Computed values

## lisiguangite (BiCuPtS3)
r2SCAN+rVV10 results
B_0: 79 GPa